1. LiCuClBr (P3m1): PET-MAD-S 1.6 (machine-learned potential) formation energy -1.2 eV per atom
2. Na₂AgIn₃S₆ (C2/m): DFT (PBEsol) (remark: doubtful) static dielectric constant 20
3. L10 FePt (P4/mmm), (110) surface, 7.6 Å film: WC work function 4.9 eV
4. HfNi2GaAs (I4mm), (100) surface, 3.8 Å film: DFT (PBE) mean distance to the nearest neighbour 2.306 Å, distance between the film's outermost nuclei 4.190 Å, shortest distance between two atoms 2.285 Å
5. FeCl3, sheet: DFT (PBE) ionization potential 7.3 eV
6. (110)-oriented alpha-W surface, d_slab = 13.5 Å: DFT (PBEsol) density of states within about 0.2 eV of the Fermi level 0.616 states/eV per atom
7. Ge₇C (P4̄3m), neutral Cu interstitial, 32-atom supercell: DFT (PBEsol) largest shift of a host atom 0.214 Å
8. Pb2ZrTiO6 (P4mm), Bi substituting for Pb (site 2 of 2), 1 in 8: DFT-LDA (remark: doubtful) net spin moment of the cell 0.000 μB, largest spin moment on one atom 0.000 μB
9. YPdAl (P31m): AM05 density of states within about 0.4 eV of the Fermi level 0.666 states/eV per atom
10. Ca₃GeS (Pm3̄m): SevenNet-0 (machine-learned potential) shear modulus (Hill average) 24.45 GPa, Young's modulus (Hill average) 63.39 GPa, elastic constant C11 110.7 GPa, elastic constant C12 22.39 GPa, elastic constant C44 16.10 GPa, Poisson's ratio (Hill average) 0.296
11. TiS (P63/mmc), Pb substituting for Ti, 1 in 18: r2SCAN+SOC density of states within about 0.4 eV of the Fermi level 0.672 states/eV per atom
12. (112̄0)-oriented HgZn₂SeTe₂ surface (P3m1), d_slab = 4.3 Å: PET-MAD-S 1.6 (machine-learned potential) surface energy 0.2 J/m²
13. Hf₄Ni₄PbSi₃ (P4̄3m), neutral Ni antisite on the Hf site (site 2 of 2), 24-atom supercell: DFT (PBEsol) mean outward shift of the defect site's first shell of neighbours -0.016 Å, largest shift of a host atom 0.122 Å
14. fluorite-type NbH₂, neutral H vacancy, 48-atom supercell: DFT (r2SCAN) density of states within about 0.4 eV of the Fermi level 0.334 states/eV per atom
15. ZrTaNbGa9 (Cm): PET-OMat-S (machine-learned potential) formation energy -0.3 eV per atom
16. (010)-oriented CsHClF surface (Ima2), d_slab = 10.3 Å: LAK electron affinity 1.5 eV